LAK with a full core hole on r2SCAN geometries predicts that an O atom (neighbours Ga at 1.85 Å (which has 4 O), Ga at 1.90 Å (3 O), Ga at 1.93 Å (4 O); 2.2 Å from the defect) at an O vacancy (charge 0; the missing O was bonded to 4 Ga; nearest metals Ga at 1.8 Å, Ga at 2.1 Å, Ga at 2.3 Å, Ga at 2.3 Å and Ga at 3.2 Å) in amorphous In-Ga-O with In:Ga = 1:2 (smeared by 1 eV, energy axis anchored to the peak position measured for ZnO) (remark: such values missed their lab check; a learned potential made the glass) has a leading-edge position of the O K-edge XAS at σ_abs = 0.25 Mb of 532.68 eV, a center of gravity of the O K-edge absorption from 528 to 548 eV of 538.66 eV, an O K-edge NEXAFS peak position (1st of 2) of 534.6 eV and a position of the 2nd of 2 oxygen K-edge absorption peaks of 541.8 eV.

LAK with a full core hole on r2SCAN geometries predicts that an O atom (neighbours In at 2.02 Å (which has 4 O), In at 2.09 Å (5 O), In at 2.16 Å (5 O); 2.61 Å from the defect) at an O vacancy (charge 0; the missing O was bonded to 1 In, 1 Ga and 1 Zn; nearest metals Zn at 1.6 Å, Ga at 1.6 Å, In at 2.2 Å, Ga at 3.2 Å and Ga at 3.7 Å) in amorphous indium gallium zinc oxide with an atomic ratio of In:Ga:Zn = 3:2:1 (smeared by 1 eV, energy axis anchored to the peak position measured for ZnO) (remark: such values missed their lab check; a learned potential made the glass) has a leading-edge position of the O K-edge XAS at σ_abs = 0.25 Mb of 530.99 eV, a center of gravity of the O K-edge absorption from 528 to 548 eV of 538.20 eV, an O K-edge NEXAFS peak position (1st of 3) of 532.2 eV, a position of the 2nd of 3 oxygen K-edge absorption peaks of 533.3 eV and a photon energy at the 3rd of 3 O K-edge absorption maxima of 538.4 eV.

LAK with a full core hole on r2SCAN geometries predicts that an O atom (neighbours Ga at 1.82 Å (which has 4 O), Zn at 1.94 Å (4 O), In at 2.08 Å (5 O)) in amorphous indium gallium zinc oxide with an atomic ratio of In:Ga:Zn = 1:3:2 (no defects, quench #5, broadening = 1 eV, energy calibrated to expt. ZnO peak) (remark: such values missed their lab check; a learned potential made the glass) has a leading-edge position of the O K-edge XAS at σ_abs = 0.25 Mb of 532.06 eV, a center of gravity of the O K-edge absorption from 528 to 548 eV of 538.40 eV and an O K-edge XAS peak position (only peak) of 535.1 eV.

r2SCAN with a full core hole predicts that an O atom (neighbours Ga at 1.83 Å (which has 4 O), Ga at 1.84 Å (4 O), Zn at 2.13 Å (4 O); 3.5 Å from the defect) at an O vacancy (charge +2; the missing O was bonded to 1 Ga and 2 Zn; nearest metals Ga at 1.9 Å, Zn at 2.6 Å, Zn at 3.0 Å, Ga at 3.0 Å and Zn at 3.6 Å) in amorphous Ga-Zn-O with Ga:Zn = 1:2 (smeared by 1 eV, energy axis anchored to the peak position measured for ZnO) (remark: such values missed their lab check; a learned potential made the glass) has a leading-edge position of the O K-edge XAS at σ_abs = 0.25 Mb of 532.19 eV, a center of gravity of the O K-edge absorption from 528 to 548 eV of 538.59 eV, an O K-edge NEXAFS peak position (1st of 3) of 534.2 eV, a position of the 2nd of 3 oxygen K-edge absorption peaks of 536.2 eV and a photon energy at the 3rd of 3 O K-edge absorption maxima of 541.4 eV.

LAK with a full core hole on r2SCAN geometries gives an O atom (neighbours Ga at 1.89 Å (which has 5 O), Zn at 2.07 Å (5 O), Zn at 2.09 Å (4 O), In at 2.14 Å (5 O)) in amorphous indium gallium zinc oxide with an atomic ratio of In:Ga:Zn = 2:1:1 (no defects, quench #6, broadening = 1 eV, energy calibrated to expt. ZnO peak) (remark: such values missed their lab check; a learned potential made the glass) a leading-edge position of the O K-edge XAS at σ_abs = 0.25 Mb of 532.33 eV, a center of gravity of the O K-edge absorption from 528 to 548 eV of 538.33 eV, an O K-edge NEXAFS peak position (1st of 2) of 534.4 eV and a position of the 2nd of 2 oxygen K-edge absorption peaks of 537.0 eV.

LAK with a full core hole on r2SCAN geometries gives an O atom (neighbours Zn at 1.95 Å (which has 4 O), In at 2.05 Å (5 O), In at 2.06 Å (6 O)) in amorphous In-Ga-Zn oxide (In:Ga:Zn = 3:1:2) (defect-free, quenched sample 7, 1 eV broadening, energy scale calibrated to ZnO's measured peak) (remark: such values missed their lab check; a learned potential made the glass) a leading-edge position of the O K-edge XAS at σ_abs = 0.25 Mb of 531.52 eV, a center of gravity of the O K-edge absorption from 528 to 548 eV of 538.32 eV, an O K-edge NEXAFS peak position (1st of 2) of 533.8 eV and a position of the 2nd of 2 oxygen K-edge absorption peaks of 536.4 eV.

r2SCAN with half a core hole predicts that an O atom (neighbours Ga at 1.81 Å (which has 4 O), Zn at 1.93 Å (4 O), Zn at 1.95 Å (4 O)) in amorphous Ga-Zn-O with Ga:Zn = 2:1 (no defects, quench #7, broadening = 1 eV, energy calibrated to expt. ZnO peak) (remark: such values missed their lab check; a learned potential made the glass) has a leading-edge position of the O K-edge XAS at σ_abs = 0.25 Mb of 531.87 eV, a center of gravity of the O K-edge absorption from 528 to 548 eV of 539.17 eV, an O K-edge NEXAFS peak position (1st of 3) of 536.4 eV, a position of the 2nd of 3 oxygen K-edge absorption peaks of 540.6 eV and a photon energy at the 3rd of 3 O K-edge absorption maxima of 544.1 eV.

r2SCAN with a full core hole predicts that a hydroxyl's O at interstitial H (charge +1) in amorphous InGaZnO4 with a low mass density of 4.75 g cm⁻³ (remark: such values missed their lab check; a learned potential made the glass; some sites aren't minima in HSE06; some sites include a lasting rearrangement of the glass) has an O K-edge XANES onset at 0.25 Mb (mean of the 3 sites with 2 In and 1 Ga nearest neighbours, broadened by 1 eV, energy scale aligned to the measured ZnO peak) of 533.62 eV, a mean O K-edge absorption onset over the 3 sites bonded to 3 In (cross-section threshold 0.25 Mb, 1 eV broadening, calibrated to the measured ZnO peak) of 533.39 eV, an O K-edge XANES onset at 0.25 Mb (mean of the 3 sites with 1 In and 1 Ga nearest neighbours, broadened by 1 eV, energy scale aligned to the measured ZnO peak) of 533.71 eV, an onset energy E_onset of the O K absorption edge at 0.25 Mb (average of the 4 sites with a first coordination shell of 1 In, 1 Ga and 1 Zn, 1 eV broadening, calibrated against the measured ZnO peak) of 533.46 eV and an O K-edge XANES onset at 0.25 Mb (mean of the 7 sites with 1 In and 2 Zn nearest neighbours, broadened by 1 eV, energy scale aligned to the measured ZnO peak) of 533.36 eV.

LAK with a full core hole on r2SCAN geometries gives an O atom (neighbours Zn at 1.99 Å (which has 4 O), In at 2.13 Å (5 O), In at 2.14 Å (5 O), In at 2.15 Å (5 O); 2.81 Å from the defect) at an O vacancy (charge +2; the missing O was bonded to 3 In and 1 Zn; nearest metals In at 2.0 Å, Zn at 2.2 Å, In at 2.4 Å, In at 2.5 Å and In at 3.5 Å) in amorphous In-Zn-O with In:Zn = 1:1 (smeared by 1 eV, energy axis anchored to the peak position measured for ZnO) (remark: such values missed their lab check; a learned potential made the glass) a leading-edge position of the O K-edge XAS at σ_abs = 0.25 Mb of 532.11 eV, a center of gravity of the O K-edge absorption from 528 to 548 eV of 538.13 eV, an O K-edge NEXAFS peak position (1st of 2) of 533.4 eV and a position of the 2nd of 2 oxygen K-edge absorption peaks of 535.5 eV.

LAK with a full core hole on r2SCAN geometries gives the O atom (of those within 4 Å) whose 1s level changes most at an O vacancy (charge +2) in amorphous indium gallium zinc oxide with an atomic ratio of In:Ga:Zn = 2:3:1 (remark: such values missed their lab check; a learned potential made the glass; some sites include a lasting rearrangement of the glass) an O K-edge XANES onset at 0.25 Mb (mean of the 7 sites with 1 In and 2 Ga nearest neighbours, broadened by 1 eV, energy scale aligned to the measured ZnO peak) of 532.34 eV, an onset energy E_onset of the O K absorption edge at 0.25 Mb (average of the 4 sites with a first coordination shell of 1 In, 2 Ga and 1 Zn, 1 eV broadening, calibrated against the measured ZnO peak) of 532.31 eV, an O K-edge NEXAFS centroid position (528 to 548 eV, broadened by 1 eV, energy axis calibrated on the experimental ZnO peak, mean of 36 absorbing sites) of 538.41 eV, a normalized first moment of the O K-edge XAS over 528–548 eV (1 eV broadening, energy axis aligned to the experimental ZnO peak, lowest of 36 sites) of 537.71 eV, a highest O K-edge XAS centroid among 36 sites (528–548 eV window, 1 eV broadening, aligned to the experimental peak of ZnO) of 538.98 eV and an O K-edge NEXAFS centroid variability between sites (1 SD, n = 36) of 0.26 eV.

r2SCAN with half a core hole gives an O atom (neighbours Ga at 1.84 Å (which has 4 O), Ga at 1.86 Å (4 O), Zn at 2.01 Å (4 O); 2.18 Å from the defect) at an O vacancy (charge +2; the missing O was bonded to 2 Ga and 1 Zn; nearest metals Ga at 2.0 Å, Ga at 2.3 Å, Ga at 2.6 Å, Zn at 2.7 Å and In at 3.4 Å) in amorphous indium gallium zinc oxide with an atomic ratio of In:Ga:Zn = 1:4:1 (smeared by 1 eV, energy axis anchored to the peak position measured for ZnO) (remark: such values missed their lab check; a learned potential made the glass; includes a lasting rearrangement of the glass) a leading-edge position of the O K-edge XAS at σ_abs = 0.25 Mb of 532.45 eV, a center of gravity of the O K-edge absorption from 528 to 548 eV of 539.21 eV, an O K-edge NEXAFS peak position (1st of 2) of 535.3 eV and a position of the 2nd of 2 oxygen K-edge absorption peaks of 538.4 eV.

r2SCAN with half a core hole predicts that an O atom (neighbours Zn at 1.88 Å (which has 4 O), Zn at 1.92 Å (4 O), In at 2.09 Å (5 O)) in amorphous In-Zn oxide (In:Zn = 1:5) (defect-free, quenched sample 1, 1 eV broadening, energy scale calibrated to ZnO's measured peak) (remark: such values missed their lab check; a learned potential made the glass) has a leading-edge position of the O K-edge XAS at σ_abs = 0.25 Mb of 530.74 eV, a center of gravity of the O K-edge absorption from 528 to 548 eV of 538.66 eV, an O K-edge NEXAFS peak position (1st of 4) of 533.6 eV, a position of the 2nd of 4 oxygen K-edge absorption peaks of 536.6 eV, a photon energy at the 3rd of 4 O K-edge absorption maxima of 541.4 eV and an O K-edge XANES peak energy (peak 4 of 4) of 546.3 eV.

LAK with a full core hole on r2SCAN geometries predicts that an O atom (of a hydroxyl; neighbours Zn at 2.05 Å (which has 4 O), In at 2.18 Å (6 O), In at 2.22 Å (5 O); H at 1.020 Å; 1.02 Å from the defect) at interstitial H (charge +1; as a hydroxyl; nearest metals Zn at 2.2 Å, In at 2.5 Å, Zn at 2.5 Å, In at 2.5 Å and In at 2.6 Å) in amorphous indium gallium zinc oxide with an atomic ratio of In:Ga:Zn = 5:1:6 (smeared by 1 eV, energy axis anchored to the peak position measured for ZnO) (remark: such values missed their lab check; a learned potential made the glass) has a leading-edge position of the O K-edge XAS at σ_abs = 0.25 Mb of 533.21 eV, a center of gravity of the O K-edge absorption from 528 to 548 eV of 539.71 eV, an O K-edge NEXAFS peak position (1st of 2) of 534.5 eV and a position of the 2nd of 2 oxygen K-edge absorption peaks of 539.5 eV.

r2SCAN with half a core hole gives an O atom (neighbours Ga at 1.76 Å (which has 4 O), Ga at 1.78 Å (4 O)) in amorphous form of Ga2O3 (no defects, quench #5, broadening = 1 eV, energy calibrated to expt. ZnO peak) (remark: such values missed their lab check; a learned potential made the glass) a leading-edge position of the O K-edge XAS at σ_abs = 0.25 Mb of 532.03 eV, a center of gravity of the O K-edge absorption from 528 to 548 eV of 538.85 eV, an O K-edge NEXAFS peak position (1st of 2) of 535.6 eV and a position of the 2nd of 2 oxygen K-edge absorption peaks of 541.6 eV.

r2SCAN with half a core hole predicts that an O atom (neighbours Ga at 1.79 Å (which has 4 O), In at 2.13 Å (5 O), In at 2.17 Å (4 O); 2.68 Å from the defect) at an O vacancy (charge 0; the missing O was bonded to 1 In, 2 Ga and 1 Zn; nearest metals Ga at 1.5 Å, In at 1.9 Å, Zn at 2.0 Å, Ga at 2.4 Å and In at 3.2 Å) in amorphous indium gallium zinc oxide with an atomic ratio of In:Ga:Zn = 2:1:3 (smeared by 1 eV, energy axis anchored to the peak position measured for ZnO) (remark: such values missed their lab check; a learned potential made the glass) has a leading-edge position of the O K-edge XAS at σ_abs = 0.25 Mb of 531.42 eV, a center of gravity of the O K-edge absorption from 528 to 548 eV of 538.64 eV, an O K-edge NEXAFS peak position (1st of 4) of 533.0 eV, a position of the 2nd of 4 oxygen K-edge absorption peaks of 535.1 eV, a photon energy at the 3rd of 4 O K-edge absorption maxima of 538.6 eV and an O K-edge XANES peak energy (peak 4 of 4) of 541.5 eV.

r2SCAN with a full core hole gives the mean spectrum of 8 random O atoms in amorphous Ga-Zn oxide (Ga:Zn = 5:1) (defect-free, quenched sample 3, 1 eV broadening, energy scale calibrated to ZnO's measured peak) (remark: such values missed their lab check; a learned potential made the glass) a leading-edge position of the O K-edge XAS at σ_abs = 0.25 Mb of 532.51 eV, a center of gravity of the O K-edge absorption from 528 to 548 eV of 538.76 eV and an O K-edge XAS peak position (only peak) of 535.0 eV.

LAK with a full core hole on r2SCAN geometries gives an O atom (of a hydroxyl; neighbours Ga at 1.92 Å (which has 5 O), Zn at 2.00 Å (4 O), In at 2.35 Å (6 O); H at 1.008 Å; 1.01 Å from the defect) at interstitial H (charge +1; as a hydroxyl; nearest metals Zn at 2.4 Å, Ga at 2.4 Å, Zn at 2.6 Å, In at 2.7 Å and Ga at 2.8 Å) in amorphous indium gallium zinc oxide with an atomic ratio of In:Ga:Zn = 1:1:4 (smeared by 1 eV, energy axis anchored to the peak position measured for ZnO) (remark: such values missed their lab check; a learned potential made the glass; includes a lasting rearrangement of the glass) a leading-edge position of the O K-edge XAS at σ_abs = 0.25 Mb of 534.10 eV, a center of gravity of the O K-edge absorption from 528 to 548 eV of 539.63 eV, an O K-edge NEXAFS peak position (1st of 3) of 535.8 eV, a position of the 2nd of 3 oxygen K-edge absorption peaks of 539.4 eV and a photon energy at the 3rd of 3 O K-edge absorption maxima of 546.9 eV.

r2SCAN with half a core hole predicts that an O atom (neighbours Ga at 1.83 Å (which has 4 O), Ga at 1.88 Å (4 O), Ga at 1.92 Å (4 O); 2.42 Å from the defect) at an O vacancy (charge +2; the missing O was bonded to 3 Ga; nearest metals Ga at 2.2 Å, Ga at 2.6 Å, Ga at 2.9 Å, Ga at 3.1 Å and Ga at 3.1 Å) in amorphous In-Ga oxide (In:Ga = 1:5) (1 eV broadening, energy scale calibrated to ZnO's measured peak) (remark: such values missed their lab check; a learned potential made the glass) has a leading-edge position of the O K-edge XAS at σ_abs = 0.25 Mb of 533.07 eV, a center of gravity of the O K-edge absorption from 528 to 548 eV of 539.27 eV, an O K-edge NEXAFS peak position (1st of 3) of 537.5 eV, a position of the 2nd of 3 oxygen K-edge absorption peaks of 538.9 eV and a photon energy at the 3rd of 3 O K-edge absorption maxima of 543.0 eV.

r2SCAN with half a core hole gives an O atom (neighbours Zn at 2.03 Å (which has 4 O), In at 2.17 Å (5 O), In at 2.18 Å (5 O), In at 2.31 Å (5 O)) in amorphous In-Zn oxide (In:Zn = 2:1) (defect-free, quenched sample 4, 1 eV broadening, energy scale calibrated to ZnO's measured peak) (remark: such values missed their lab check; a learned potential made the glass) a leading-edge position of the O K-edge XAS at σ_abs = 0.25 Mb of 531.55 eV, a center of gravity of the O K-edge absorption from 528 to 548 eV of 538.09 eV, an O K-edge NEXAFS peak position (1st of 2) of 534.1 eV and a position of the 2nd of 2 oxygen K-edge absorption peaks of 536.4 eV.

LAK with a full core hole on r2SCAN geometries predicts that an O atom (neighbours In at 2.10 Å (which has 5 O), In at 2.13 Å (6 O), Zn at 2.14 Å (5 O), In at 2.18 Å (5 O)) in amorphous In-Zn oxide (In:Zn = 5:1) (defect-free, quenched sample 7, 1 eV broadening, energy scale calibrated to ZnO's measured peak) (remark: such values missed their lab check; a learned potential made the glass) has a leading-edge position of the O K-edge XAS at σ_abs = 0.25 Mb of 531.49 eV, a center of gravity of the O K-edge absorption from 528 to 548 eV of 538.71 eV, an O K-edge NEXAFS peak position (1st of 4) of 532.8 eV, a position of the 2nd of 4 oxygen K-edge absorption peaks of 536.4 eV, a photon energy at the 3rd of 4 O K-edge absorption maxima of 539.7 eV and an O K-edge XANES peak energy (peak 4 of 4) of 546.7 eV.

r2SCAN with a full core hole predicts that an O atom (neighbours Ga at 2.01 Å (which has 5 O), In at 2.14 Å (5 O), In at 2.15 Å (6 O), In at 2.37 Å (6 O)) in amorphous In-Ga-O with In:Ga = 2:1 (no defects, quench #4, broadening = 1 eV, energy calibrated to expt. ZnO peak) (remark: such values missed their lab check; a learned potential made the glass) has a leading-edge position of the O K-edge XAS at σ_abs = 0.25 Mb of 531.85 eV, a center of gravity of the O K-edge absorption from 528 to 548 eV of 538.58 eV, an O K-edge NEXAFS peak position (1st of 3) of 533.3 eV, a position of the 2nd of 3 oxygen K-edge absorption peaks of 537.4 eV and a photon energy at the 3rd of 3 O K-edge absorption maxima of 540.6 eV.

r2SCAN with half a core hole gives an O atom (neighbours In at 2.05 Å (which has 6 O), In at 2.12 Å (6 O), In at 2.15 Å (6 O), In at 2.53 Å (6 O)) in amorphous indium gallium zinc oxide with an atomic ratio of In:Ga:Zn = 3:1:1 (no defects, quench #7, broadening = 1 eV, energy calibrated to expt. ZnO peak) (remark: such values missed their lab check; a learned potential made the glass) a leading-edge position of the O K-edge XAS at σ_abs = 0.25 Mb of 531.70 eV, a center of gravity of the O K-edge absorption from 528 to 548 eV of 538.61 eV, an O K-edge NEXAFS peak position (1st of 2) of 533.7 eV and a position of the 2nd of 2 oxygen K-edge absorption peaks of 540.1 eV.